DFT results

With r2SCAN, we obtain for interstitial Fe in BN (F-43m) (charge +2) (remark: rough, as a distortion around the defect is nearly unstable) an on-site force constant of Fe along the softest direction of 56.2 eV/Å², a middle eigenvalue of the on-site force-constant matrix of Fe of 56.2 eV/Å² and a Fe self-force constant along the stiffest principal axis of 58.8 eV/Å².
Calculations on an iron substitutional (Fe_Si) in Si (q = -1, 1 unpaired spin) with HSE06 (remark: rough, as its electronic state depends on the k-points) yield an on-site force constant of Fe along the softest direction of 10.3 eV/Å², a middle eigenvalue of the on-site force-constant matrix of Fe of 10.3 eV/Å² and a Fe self-force constant along the stiffest principal axis of 12.0 eV/Å².